| Crystal | Symmetry | Case | Functional | Remark | Surface energy [J/m²] |
|---|---|---|---|---|---|
| Ga₅MnSc₆ | Immm | (001) face, 6.9 Å thick layer | SevenNet-l3i5 (machine-learned potential) | - | 0.89 |
| ZrGa2Al | I-4m2 | (100) surface, 3.9 Å film | r²SCAN+SOC | - | 1.66 |
| Cs2HfCl4Br2 | C2/m | (100) surface, 12.7 Å film | PBEsol | - | 0.10 |
| BiScS₃ | P2₁/m | (100) face, 12.2 Å thick layer | HSE06 | - | 0.57 |
| WAgCu | I4mm | (110) surface, 13.5 Å film | HSE06 | doubtful: it includes the strain energy of another functional's geometry | 1.85 |
| Sc5As4Se | Immm | (010) surface, 8.1 Å film | BEEF-vdW | doubtful: it includes the strain energy of another functional's geometry | 0.67 |
| pyrite-type FeTe₂ | Pa3̄ | (001) face, 6.2 Å thick layer | LDA | - | 0.99 |
| Ta₃Hf₂ | C2/m | (001) face, 5.8 Å thick layer | HSE06 | doubtful: it includes the strain energy of another functional's geometry | 2.38 |
| Cd₂BaK₂Te₄ | C2/m | (010) face, 9.2 Å thick layer | PBEsol | - | 0.39 |
| Ni₂Ti | P6₃/mmc | (101̄0) face, 8.1 Å thick layer | HSE06 | doubtful: it includes the strain energy of another functional's geometry | 2.27 |
| SrBa₃ | Cmcm | (001) face, 10.3 Å thick layer | HSE06 | doubtful: it includes the strain energy of another functional's geometry | 0.31 |
| Ga₄ZnMg₃ | Immm | (100) face, 6.0 Å thick layer | PBEsol | - | 0.69 |
| W₅NbTa₂ | I4/mmm | (100) face, 11.3 Å thick layer | HSE06 | doubtful: it includes the strain energy of another functional's geometry | 3.36 |
| CuNiMg₂ | Fm3̄m | (110) face, 8.7 Å thick layer | HSE06 | doubtful: it includes the strain energy of another functional's geometry | 1.08 |
| BiNa₂Cs | P3̄m1 | (101̄0) face, 9.7 Å thick layer | PET-OMAD-S (machine-learned potential) | - | 0.27 |
| Cu₇Pd₃ | C2/m | (100) face, 6.4 Å thick layer | r2SCAN | - | 1.80 |